Within LDA, ordered In0.5Ga0.5As (space group No. 26) is found to have a computed energy gap of 0.00 eV. In experiments on In0.5Ga0.5As (alloy), the band gap is 0.8 eV (polycrystal, 100 K, direct, n = 5e16 to 2.5e18 cm-3, photoconductivity). Within HSE06, the hafnium tungsten carbide HfW2C3 (space group No. 164) is found to have a computed energy gap of 0.00 eV. Within r2SCAN+D3(BJ)-ATM, Sc2ZnGeN4 (space group No. 82) is found to have a computed energy gap of 3.12 eV. Within HSE06, chalcopyrite-type CuPN2 (uniaxial [001] strain of -2.4%) is found to have a computed energy gap of 3.24 eV. the actinium aluminum indium telluride Ac2AlInTe4 (space group No. 6) was studied in HSE06, where its computed energy gap equals 1.54 eV. KMg4SbBi2 (space group P4/mmm) was studied in HISS, where its computed energy gap equals 1.32 eV. Al4TeSeS2 (space group No. 160) was studied in r2SCAN+rVV10+SOC, where its computed energy gap equals 0.54 eV. Within TM, La2CrMoO8 (space group C2) (+3% uniaxial strain along [001], other dimensions held) (remark: doubtful: the gap is so narrow that the bands may be crossed or inverted) is found to have a computed energy gap of 0.14 eV. Within HSE12s+SOC, BaIr2Cu intermetallic (space group No. 160) (ε_biax = -1.2% in the (0001) plane) is found to have a computed energy gap of 0.00 eV. Heusler MnFe2Si (ε_biax = -0.8% in the (110) plane) was studied in PBEsol+SOC, where its computed energy gap equals 0.00 eV. Within mBEEF, ordered Hf0.5Zr1.5Ni (space group No. 99) is found to have a computed energy gap of 0.00 eV. Within WC, Mo3Rh intermetallic (space group No. 223) is found to have a computed energy gap of 0.00 eV.